Calculations on an O atom (of a hydroxyl; neighbours Zn at 2.07 Å (which has 5 O), In at 2.09 Å (4 O); H at 0.968 Å; 0.97 Å from the defect) at an O vacancy holding two H (charge +2; as one H on metal and a hydroxyl; the missing O was bonded to 2 In, 1 Ga and 1 Zn; nearest metals Zn at 2.0 Å, Ga at 2.1 Å, In at 2.6 Å, In at 2.7 Å and Ga at 3.3 Å) in amorphous InGaZnO4 of low density (4.75 g/cm³) with HSE06 ΔSCF on r2SCAN geometries (remark: a learned potential made the glass; without the cell's charged background, about 0.2 eV higher per unit of positive charge) yield an O 1s XPS binding energy shift vs. the mean over O atoms in the defect-free film of 1.95 eV.